Computed values

With r²SCAN+rVV10//rev-vdW-DF2, we obtain for the reaction Ru(cymene)(chd)(g) + (CH3)3CNH2(g) → Ru(s) + C6H6(g) + 13/2 C2H4(g) + HCN(g) (chd: 1,3-cyclohexadiene, cymene: p-cymene) (remark: this method missed its lab check, putting depositions too far uphill) an electronic contribution to the reaction energy of 7.06 eV, a free energy change of the reaction at 200 °C, 1 bar of each gas of 1.28 eV, a free energy change of the reaction at 300 °C, 1 bar of each gas of 0.20 eV and a free energy change of the reaction at 400 °C, 1 bar of each gas of -0.86 eV.